Calculated properties

Formula	Case	Theory	Remark	Mean ¹H Fermi contact hyperfine coupling across 8 sites [MHz]	Lowest ¹H Fermi contact hyperfine coupling among 8 sites [MHz]	Highest ¹H isotropic hyperfine coupling A_iso among 8 sites [MHz]	1σ spread in A_iso(¹H) across 8 sites [MHz]
In-Ga-Zn oxide (amorphous, 2:3:1 metal atomic ratio)	H that isn't a hydroxyl's at an O vacancy holding one H (charge 0; with one electron trapped on metals)	LAK on r2SCAN geometries	not checked against measurements; a learned potential made the glass; such forms are almost never the stable ones; some sites may ionize in a larger cell	84	4	270	99